1. (1 1 0) Tl2Cu2GeTe4 surface (Fmm2, orthorhombic), 8.3 Å film: HSE calculated band gap 1.49 eV
2. Sr2Ag (C2/m), (110) surface, 12.0 Å film: HSE calculated band gap 0.00 eV
3. (0 1 0) Cs2BaSn2S4 surface (C2/m, monoclinic), 6.2 Å film: r²SCAN calculated band gap 2.23 eV
4. KO3I (P21/m), (010) surface, 6.4 Å film: HSE06@PBE calculated band gap 5.38 eV [experimental value: bulk KO3I (P1): optical gap = 4.02 eV (single crystal, 298 K, optical absorption edge)]
5. KMoPO5Cl (P4/nmm), (100) surface, 9.7 Å film: r2SCAN+rVV10 calculated band gap 1.26 eV
6. (1 1 0) Zr4TiIn5 surface (P4/mmm, tetragonal), 6.5 Å film: GGA-PBEsol calculated band gap 0.00 eV
7. SrCaCu2As2 (P-3m1, trigonal): AM05 (remark: doubtful: the gap is so narrow that the bands may be crossed or inverted) calculated band gap 0.07 eV
8. (1 0 0) Zr3Nb2N5 surface (C2/m, monoclinic), 18.4 Å film: HISS calculated band gap 0.00 eV
9. Y3ScTe8 (C2, monoclinic): GGA-PBEsol calculated band gap 0.00 eV
10. LaYTaNbO8 (C2, monoclinic): RS-DDH calculated band gap 5.75 eV
11. Fe4NiAl5 (P4/mmm, tetragonal): GGA-PBEsol calculated band gap 0.00 eV
12. Sr4Pt2Cd6Al5Ga3 (Fmm2, orthorhombic): HSE calculated band gap 0.00 eV
13. Zr6SiSb2 (P-62m), (10-10) surface, 19.5 Å film: HSE calculated band gap 0.00 eV
14. Ta2W3Si10 (C2/m), (100) surface, 12.5 Å film: mTASK calculated band gap 0.00 eV
15. SrRuFeGe2 (I-4m2, tetragonal): GGA-PBEsol calculated band gap 0.00 eV
16. (1 1 0) Sc2InAlN4 surface (P4mm, tetragonal), 8.9 Å film: GGA-PBEsol calculated band gap 0.98 eV
17. MgTl2SiTe2Se2 (C2, monoclinic): HSEsol calculated band gap 1.11 eV
18. (1 0 0) Au3Cu7 surface (C2/m, monoclinic), 13.3 Å film: HSE calculated band gap 0.00 eV
19. Ge3O4 (P42/mbc): HSE calculated band gap 3.13 eV
20. lithium indium selenide (LiInSe2) (R-3m, rhombohedral), (11-20) surface, 11.7 Å film: r2SCAN+rVV10 calculated band gap 1.54 eV [experimental value: bulk LiInSe2 (orthorhombic, Pna21): band gap = 2.86 eV (direct)]
21. Ir5CoAl4 (P4/mmm): GGA-PBEsol calculated band gap 0.00 eV
22. (1 0 0) RbO2F2 surface (C2/m, monoclinic), 10.0 Å film: HSEsol calculated band gap 0.00 eV
23. Bi2Sb2SeSTe4, sheet: HSEsol calculated band gap 1.10 eV
24. (0 1 0) AuCuF6 surface (P2_1/c, monoclinic), 5.5 Å film: LDA (remark: doubtful: the gap is so narrow that the bands may be crossed or inverted) calculated band gap 0.07 eV